First-principles data

Within PBEsol, a (10-10)-oriented Ni2CoFe surface [#164] (slab thickness = 6.4 Å) is found to have a mean distance to the nearest neighbour of 2.411 Å, a distance between the film's outermost nuclei of 5.426 Å and a shortest distance between two atoms of 2.376 Å.
A (100) film of Sn3IrLa (roughly 10 angstroms thick, using the ordered phase's crystallographic axes, outermost tin atoms replaced by aluminum) was studied in PBEsol, where its mean distance to the nearest neighbour equals 2.667 Å, its height between the outermost atoms equals 7.493 Å and its distance from a replaced site to the nearest atom of the rest of the film equals 2.399 Å.
Within PBEsol, a (110)-oriented Ni2FeMn surface [#47] (slab thickness = 8.1 Å) (remark: not the ground state) is found to have a mean distance to the nearest neighbour of 2.413 Å, a distance between the film's outermost nuclei of 6.568 Å and a shortest distance between two atoms of 2.388 Å.
Within r2SCAN, a (0001)-oriented Fe6ScGe4 surface [#166] (slab thickness = 13.1 Å) (remark: not the ground state) is found to have a mean distance to the nearest neighbour of 2.535 Å, a distance between the film's outermost nuclei of 12.27 Å and a shortest distance between two atoms of 2.483 Å.
Within r2SCAN, a (100)-oriented VTiO4 surface [#51] (slab thickness = 7.6 Å) is found to have a mean distance to the nearest neighbour of 1.814 Å, a distance between the film's outermost nuclei of 6.326 Å and a shortest distance between two atoms of 1.648 Å.
Within r2SCAN, the (11-20) surface of Sr2RhZn [R3m] (6.5 Å film) is found to have a mean distance to the nearest neighbour of 2.749 Å, a distance between the film's outermost nuclei of 4.292 Å and a shortest distance between two atoms of 2.386 Å.
Within r2SCAN, a (10-10)-oriented ordered K2.5Li0.5Sb surface [#166] (slab thickness = 5.1 Å) is found to have a mean distance to the nearest neighbour of 3.136 Å, a distance between the film's outermost nuclei of 5.619 Å and a shortest distance between two atoms of 2.613 Å.
Within HSE06, a (100)-oriented HfCa2O4 surface [#55] (slab thickness = 5.7 Å) is found to have a mean distance to the nearest neighbour of 2.103 Å, a distance between the film's outermost nuclei of 4.762 Å and a shortest distance between two atoms of 1.967 Å.
Within HSE06, the (100) surface of K4AgCl5 [I4] (14.3 Å film) is found to have a mean distance to the nearest neighbour of 2.874 Å, a distance between the film's outermost nuclei of 13.95 Å and a shortest distance between two atoms of 2.601 Å.
A sheet of HfTiS2Se2 [Pm] (1 layer) was studied in r2SCAN+D3(BJ), where its mean distance to the nearest neighbour equals 2.498 Å, its height between the outermost atoms equals 2.993 Å, its lattice constant a equals 3.597 Å and its lattice constant b equals 6.220 Å.
The (010) surface of Hf3BSe3 [P21/m] (5.3 Å film) was studied in r2SCAN, where its mean distance to the nearest neighbour equals 2.405 Å, its distance between the film's outermost nuclei equals 4.519 Å and its shortest distance between two atoms equals 1.909 Å.
a (0001)-oriented LuYO3 surface [#148] (slab thickness = 9.9 Å) was studied in HSE06, where its mean distance to the nearest neighbour equals 2.152 Å, its distance between the film's outermost nuclei equals 8.508 Å and its shortest distance between two atoms equals 2.057 Å.